Computed values

GGA-PBEsol gives Ti2NbAl3(10-10) (space group P-3m1, #164) (d_slab = 7.8 Å) a calculated band-gap energy of 0.00 eV.

HISS gives Mg2GeO4(001) (space group Fddd, #70) (d_slab = 13.5 Å) a calculated band-gap energy of 5.60 eV. Measurements on Mg2GeO4 (spinel, Fd-3m) find an optical gap of 5.1 eV (film, spectroscopic ellipsometry).

TM gives neutral interstitial H in RhPd3Te6 (space group R3, #146) (pure-element reservoirs, 30-atom supercell) (remark: doubtful: it includes the strain energy of another functional's geometry) a formation energy E_f of 0.52 eV.

AM05 predicts that a neutral S antisite on the Se site in Y2SSeH2 (space group P-3m1, #164) (pure-element reservoirs, 54-atom supercell) (remark: doubtful: it includes the strain energy of another functional's geometry) has a formation energy E_f of -0.16 eV.

DFT-LDA predicts that the (100) surface of MgZn2WN4 (space group I-42m) (11.7 Å film) (remark: doubtful: it includes the strain energy of another functional's geometry) has a specific surface energy of 2.38 J/m^2.

GGA-PBEsol gives Hf2Si (space group I4/mcm, #140) a volume of 18.2 Å³ per atom.

GGA-PBEsol gives a neutral Co antisite on the Ni site in Co2PtNiAl4 (space group R-3m, #166) (pure-element reservoirs, 32-atom supercell) a formation energy E_f of -0.04 eV.

WC gives a slab cut parallel to the (100) plane of Rb2MgHF3 (~10 Å slab cut parallel to {100} of the tetragonal parent structure, with K occupying the outermost Rb sites) an IP of 4.67 eV.

HSE predicts that Hf2TiCrN4(100) (space group I-4m2, #119) (d_slab = 10.9 Å) (remark: doubtful: this k-mesh is coarse for a metal) has a vacuum work function of 2.47 eV.

r2SCAN+rVV10 gives a neutral S vacancy (site 4 of 5) in ordered Mg0.4Cd0.6S (space group R3m, #160) (pure-element reservoirs, 30-atom supercell) a formation energy E_f of 3.44 eV.

PBEsol+SOC gives Se substituting for P in LaYP2 (space group R-3m) (12.5% Se) an electronic DOS in a window of about ±0.4 eV centered on the Fermi energy of 0.172 states/eV per atom.

GGA-PBEsol gives YRh3P(100) (space group I4mm, #107) (d_slab = 3.9 Å) an electronic DOS in a window of about ±0.2 eV centered on the Fermi energy of 0.595 states/eV per atom.

r²SCAN predicts that a neutral Ni vacancy in Zr4CoNi (space group I422) (24-atom cell) has an average outward relaxation of the first-neighbor shell around the defect of 0.012 Å and a maximum change in position of a host atom of 0.075 Å.

GGA-PBEsol predicts that a neutral Ba vacancy (site 2 of 2) in NaBa3Ta2O9 (space group P-3m1, #164) (periodic cell with 45 atoms) has an electronic DOS in a window of about ±0.4 eV centered on the Fermi energy of 0.748 states/eV per atom.

r2SCAN+D3(BJ) gives a 2D form of TiP2S6 (space group R3, #146) (1-layer) an electron band mass of 9.22 m_e.

GGA-PBEsol predicts that In4GaTe3Se2 (space group R3m, #160) (remark: without LO-TO splitting) has a highest Γ-point phonon frequency of 129 1/cm.